Q: What does r²SCAN+rVV10 give for SiAsS3 (C2/m)?
A: The bulk modulus is 23 GPa.

Q: What does r2SCAN meta-GGA give for UPdIn (P-62m)?
A: The field gradient Vzz (In) is 5.77 ×10²¹ V/m², the field gradient's asymmetry (In) is 0.25, the quadrupole coupling size (In) is 108 MHz and the highest NQR line (In) is 17.9 MHz.

Task: estimate the r2SCAN meta-GGA result for MgCo6As3P (Amm2).
Answer: nearest neighbours (Co–P) 2.18 Å, nearest neighbours (Co–As) 2.27 Å and nearest neighbours (Mg–P) 2.68 Å

Q: What does r²SCAN+U give for MnCrSbF6 (C2/c)?
A: The electrons per atom (filled shells, Sb 5p) is 1.6, the band centre from the valence band top (filled shells, Sb 5p) is -3.10 eV, the electrons per atom (filled shells, F 2p) is 5.7 and the band centre from the valence band top (filled shells, F 2p) is -5.90 eV.